{"compound": "amorphous InGaZnO4 of low density (5.53 g/cm³)", "system": "Ga atom (bonded to 5 O; 2.92 Å from the defect) at an O vacancy holding one H (charge +1; as H on metal; the missing O was bonded to 1 In and 2 Zn; nearest metals Zn at 1.5 Å, Zn at 1.6 Å, In at 2.5 Å, Ga at 2.9 Å and Zn at 3.4 Å)", "method": "LAK on r2SCAN geometries", "remark": "such values missed their lab check; a learned potential made the glass", "⁷¹Ga NMR quadrupolar coupling parameter C_Q [MHz]": 26.7}